crystal	system	method	remark	O 1s BE shift (initial state only) vs. mean O BE of the defect-free film [eV]	O 1s binding energy shift in the initial-state approximation, relative to the same atom without the defect [eV]
a-InGaZnO<sub>4</sub> (cooling rate 3 K/ps)	O atom (bonded to 1 In, 1 Ga and 1 Zn; to 2 In, 1 Ga and 1 Zn without the defect; 3.99 Å from the defect) at interstitial H (charge -1; as a hydroxyl; nearest metals Zn at 2.3 Å, Zn at 2.5 Å, In at 2.6 Å, In at 2.6 Å and Ga at 3.0 Å)	r2SCAN	not checked against measurements; a learned potential made the glass; it may ionize in a larger cell; metals trap two of the electrons, and in HSE06 such forms are almost never as stable as charge +1; without the cell's charged background, about 0.2 eV higher per unit of positive charge; with the core hole its sign may differ	-0.26	-0.46